Calculated properties

With RPBE, we obtain for trigonal SrAl₂Ga₂ (P3̄m1) a ΔE_f of -0.2 eV atom⁻¹. Calculations on Ta3WC4 (C2/c) with GGA-PBEsol (remark: doubtful: it includes the strain energy of another functional's geometry) yield a ΔE_f of -0.5 eV atom⁻¹. With GGA-PBE, we obtain for GaBSb2 (R3m) a ΔE_f of 0.3 eV atom⁻¹. With GGA-PBE, we obtain for C14 HfFe₂ (P6₃/mmc) a ΔE_f of -0.3 eV atom⁻¹. Calculations on rhombohedral CuGaC₂O₆ (R3̄) with GGA-PBE (remark: doubtful: it includes the strain energy of another functional's geometry) yield a ΔE_f of -1.2 eV atom⁻¹. Calculations on orthorhombic NiSn₄ (Ccce) with r²SCAN (remark: doubtful: it includes the strain energy of another functional's geometry) yield a ΔE_f of 0.0 eV atom⁻¹. Calculations on trigonal Fe₂Co₅Pt₃ (P3m1) with GGA-PBE (remark: doubtful: it includes the strain energy of another functional's geometry) yield a ΔE_f of 0.1 eV atom⁻¹. With rev-vdW-DF2, we obtain for CdSnO2 (P4mm) a ΔE_f of -1.1 eV atom⁻¹. Calculations on cubic NiRu₃Si₈ (Pm3̄m) with PET-OMat-S (machine-learned potential) yield a ΔE_f of -0.3 eV atom⁻¹. With PBE+U, we obtain for monoclinic Fe₂As₃O₁₀ (P2₁/m) a ΔE_f of -1.6 eV atom⁻¹. With r²SCAN, we obtain for rhombohedral InGa₂AlO₆ (R3) (remark: doubtful: it includes the strain energy of another functional's geometry) a ΔE_f of -2.3 eV atom⁻¹. With GGA-PBEsol, we obtain for hexagonal LiCo₂ (P6₃/mmc) (ferromagnetically ordered) a ΔE_f of 0.2 eV atom⁻¹. Calculations on cubic Ag₄Br₃Cl (Pm3̄m) with GGA-PBE yield a ΔE_f of -0.4 eV atom⁻¹. Calculations on orthorhombic YGa₃N₄ (Cmmm) with GGA-PBE yield a ΔE_f of -0.3 eV atom⁻¹. Calculations on Fe3Al7Ge3 (P63/mmc) with GGA-PBE yield a ΔE_f of -0.2 eV atom⁻¹. Calculations on orthorhombic MoWN₂ (Pmm2) with LDA yield a ΔE_f of -0.6 eV atom⁻¹.